PBEsol on HSE06 geometries predicts that S on N's site next to a vacancy of Ga in wurtzite GaN (P63mc) (charge -1, spin 1/2, about C1 symmetry, nucleus: Ga with 4 N at 1.92 to 1.95 Å, 1.94 Å from the atom with the most spin) has a ⁶⁹Ga quadrupole coupling constant of 9.74 MHz and an atomic spin population (Voronoi partitioning) of 0.000 electrons.

r2SCAN on HSE06 geometries gives Al on Ga's site next to Mg on Ga's site in beta-Ga2O3 (C2/m) (charge +1, spin 1, on the Ga site with 6 O at a mean 2.00 Å and the Ga site with 6 O at a mean 2.00 Å, about C1 symmetry, nucleus: Ga with 4 O at 1.80 to 1.93 Å, 3.63 Å from the atom with the most spin) a ⁶⁹Ga quadrupole coupling constant of 29.8 MHz and an atomic spin population (Voronoi partitioning) of -0.006 electrons.